DFT results

Formula & Space group & observed & Functional & Result \\
\hline
RbPt2S3 & R-3m & - & r2SCAN meta-GGA & electronic contribution to the dielectric constant 7.27; phonon contribution to the static permittivity 2.82; n 2.70; double refraction 1.114; reflectivity below the band gap 0.211; electronic polarizability α$_e$ 23.7 Å³ per formula unit \\
V$_2$YbK$_3$O$_8$ & P$\bar{3}$m1, trigonal & - & HSE06 hybrid DFT & electronic contribution to the dielectric constant 3.08; n 1.75; double refraction 0.007; reflectivity below the band gap 0.075; electronic polarizability α$_e$ 21.9 Å³ per formula unit \\
Ba$_5$P$_2$OS & Cmc2$_1$, orthorhombic & - & HSE06 hybrid DFT & electronic contribution to the dielectric constant 6.24; n 2.50; double refraction 0.065; reflectivity below the band gap 0.183; electronic polarizability α$_e$ 42.7 Å³ per formula unit \\
DySBr & Pmmn, orthorhombic & - & r2SCAN and r2SCAN+rVV10 & electronic contribution to the dielectric constant 4.39; phonon contribution to the static permittivity 5.65; n 2.09; double refraction 0.254; reflectivity below the band gap 0.125; electronic polarizability α$_e$ 11.0 Å³ per formula unit \\
Co$_2$ZnAgF$_8$ & Cmmm, orthorhombic & - & r2SCAN+U and HSE06 & electronic contribution to the dielectric constant 3.09; phonon contribution to the static permittivity 3.92; n 1.76; double refraction 0.157; reflectivity below the band gap 0.076; electronic polarizability α$_e$ 14.5 Å³ per formula unit \\
caesium bromate & R3m, rhombohedral & refractive index = 1.608 (hexagonal, at 589 nm, in the basal plane) & HSE06 hybrid DFT & electronic contribution to the dielectric constant 2.64; n 1.62; double refraction 0.119; reflectivity below the band gap 0.057; electronic polarizability α$_e$ 8.50 Å³ per formula unit \\
SnBS$_3$ & P2$_1$/c, monoclinic & - & HSE06 hybrid DFT & electronic contribution to the dielectric constant 6.80; n 2.61; double refraction 0.444; reflectivity below the band gap 0.199; electronic polarizability α$_e$ 16.5 Å³ per formula unit \\
HfGaSbO$_6$ & P4$_2$nm, tetragonal & - & r2SCAN meta-GGA & electronic contribution to the dielectric constant 4.16; phonon contribution to the static permittivity 11.5; n 2.04; double refraction 0.112; reflectivity below the band gap 0.117; electronic polarizability α$_e$ 12.5 Å³ per formula unit \\
palladium(II) oxide chloride & I4$_1$/amd, tetragonal & - & HSE06 hybrid DFT & electronic contribution to the dielectric constant 4.71; n 2.17; double refraction 0.067; reflectivity below the band gap 0.136; electronic polarizability α$_e$ 13.2 Å³ per formula unit \\
Cu$_2$La$_2$O$_2$TeSe & P4mm, tetragonal & - & HSE06 hybrid DFT & electronic contribution to the dielectric constant 6.86; n 2.62; double refraction 0.184; reflectivity below the band gap 0.200; electronic polarizability α$_e$ 24.4 Å³ per formula unit \\
thallium manganese trichloride & Pnma, orthorhombic & TlMnCl3 (G0, cubic perovskite, Pm-3m): refractive index = 1.9527 (at 546.1 nm, 337 K) & r2SCAN+U+rVV10 and HSE06 & electronic contribution to the dielectric constant 3.82; phonon contribution to the static permittivity 8.32; n 1.95; double refraction 0.023; reflectivity below the band gap 0.104; electronic polarizability α$_e$ 14.2 Å³ per formula unit \\
manganese dicyanamide (Mn(dca)2) & - & - & HSE06 hybrid DFT & electronic contribution to the dielectric constant 2.70; n 1.64; double refraction 0.455; reflectivity below the band gap 0.059; electronic polarizability α$_e$ 14.7 Å³ per formula unit \\